DFT results

Within HISS, Na on Ga's site in β-Ga2O3 (C2/m) (on the Ga site with 6 O neighbours at a mean 2.00 Å, net spin 2 μB at charge +2 and 1 μB at charge +1) is found to have a generalized coordinate change ΔQ, charge states +2/+1 of 2.50 amu^½ Å and a largest single-atom relaxation between charge states +2 and +1 of 0.17 Å.
Within HSE06, a vacant Hf site in HfZrO4 (HZO) (No. 7) (net spin 0 μB at charge 0 and 1 μB at charge -1) (remark: the same atoms are lower as another defect) is found to have a generalized coordinate change ΔQ, charge states 0/-1 of 6.06 amu^½ Å and a largest single-atom relaxation between charge states 0 and -1 of 1.03 Å.
S on C's site next to interstitial N in 4H-SiC (P63mc) (on the hexagonal site of C, net spin 1 μB at charge 0 and 0 μB at charge -1, in a metastable form at charge -1) was studied in HSE06 (remark: one charge is never the lowest (negative U); one charge would lose its carrier to a band), where its generalized coordinate change ΔQ, charge states 0/-1 equals 1.00 amu^½ Å and its largest single-atom relaxation between charge states 0 and -1 equals 0.13 Å.
The N–F complex (N_O–F_i) in quartz (silicon dioxide) (No. 154) (net spin 1 μB at charge +1 and 0 μB at charge 0) was studied in HISS, where its generalized coordinate change ΔQ, charge states +1/0 equals 1.98 amu^½ Å and its largest single-atom relaxation between charge states +1 and 0 equals 0.19 Å.